DFT results

DFT-PBEsol predicts that Ba3SrH6Br2 in Cm has a B0 of 34 GPa.

DFT-PBEsol gives CsKZn2P2 in P-3m1 a B0 of 40 GPa.